Within DFT-PBE, a nanosheet of P₂SeS₂ is found to have an electron affinity of 3.69 eV.
CdGePb₂O₄ [I4mm] was studied in r2SCAN+rVV10, where its directionally averaged hole effective mass (harmonic mean) equals 2.293 m0.
Cs₂Pb₂Cl₃I₃ [P4̄m2] (under 1.5 GPa) was studied in DFT-PBE, where its calculated direct band gap equals 1.766 eV.
Within PET-OMat-S (machine-learned potential), the tantalum molybdenum nitride TaMo₂N₃ [P3̄m1] is found to have a V/N of 10.3 A^3/atom.
Within rigid-ion Morse (force field), TiSiO₄ [P2] is found to have a bulk modulus of 18 GPa.
Within LAK, intermetallic IrAl₃ [R3̄m] (-1.6% uniaxial deformation along [11̄00]) (remark: doubtful) is found to have a mean Fermi speed of 6.915 10⁵ m/s.
the zirconium niobium nitride ZrNbN₂ [P4/mmm] was studied in DFT-PBEsol, where its density ρ equals 7.922 g/cm^3, its average nearest-neighbor distance equals 2.232 Å, its cell length a equals 3.156 Å, its cell parameter along the c axis equals 4.463 Å and its mean distance d_avg of the 6 nearest atoms from the Zr site equals 2.232 Å.
Within PET-OMAD-S (machine-learned potential), the potassium bismuth hafnium oxide KBiHf₂O₆ [Amm2] ((001) plane strained biaxially by +1.5%) is found to have a V/N of 14.2 A^3/atom.
Within DFT-PBE, zinc-blende AlAs [F4̄3m] is found to have a directionally averaged hole effective mass (harmonic mean) of 0.227 m0.
Within DFT-PBE, WNbCSi [R3m] is found to have a V/N of 13.7 A^3/atom.
Within GFN1-xTB (tight binding), WMoS₃Se [P3m1] (remark: doubtful: it relaxed to a cell whose proportions differ from the given one's by over 8%) is found to have a V/N of 17.7 A^3/atom.
Within DFT-PBE, the cobalt hafnium silicide Co₂HfSi₂ [I4/mmm] ((001) plane strained biaxially by -1.5%) is found to have a cell length a of 3.680 Å, a cell parameter along the c axis of 9.745 Å, a density ρ of 8.873 g/cm^3, an average nearest-neighbor distance of 2.358 Å, a shortest Hf–X distance (X in the first shell) of 2.852 Å and a maximum distance from Hf to its first-shell neighbors of 3.053 Å.
ordered Mg₀.₅Zn₀.₅O [Cm] (Cm atomic arrangement with 50% mixed pairs) was studied in WC, where its formation enthalpy equals -2.12 eV per atom.
SnSeO5 [Pnma] was studied in hybrid DFT (HSE06), where its calculated bandgap energy equals 1.16 eV.
Within DFT (r2SCAN), HfZrO4 [I41/a] (+1.5% uniaxial strain along [001]) is found to have a mean transverse strain ε_trans of -0.154 %.
Within DFT-PBE, the rhenium cobalt silicide ReCoSi₂ [P2₁] (remark: doubtful: it includes the strain energy of another functional's geometry) is found to have a formation enthalpy of -0.38 eV per atom.